Computed values

At the transition-state theory on optB88-vdW//r²SCAN+rVV10 level, bis(ethylcyclopentadienyl)ruthenium adsorbed on a full inhibitor layer of (dimethylamino)dimethyl(3,3,3-trifluoropropyl)silane (bound by SiMe2(C2H4CF3)(NMe2) + H* → SiC5H10F3* + C2H7N; 0.7 per nm²) on methylated a-SiO2 (SiOCH model) with 2.8 Si-CH3 and 1.4 OH per nm² (1.45 nm² supercell) (remark: not checked against measurements; one patch of a glass that a learned potential made; the slab may have a lower form; with estimated vibrations) shows a Arrhenius activation energy of molecular desorption (250 °C) of 0.89 eV, a log10 of the rate constant of molecular desorption in s⁻¹ (150 °C) of 7.6, a log10 of the rate constant of molecular desorption in s⁻¹ (250 °C) of 9.7 and a log10 of the rate constant of molecular desorption in s⁻¹ (350 °C) of 11.0.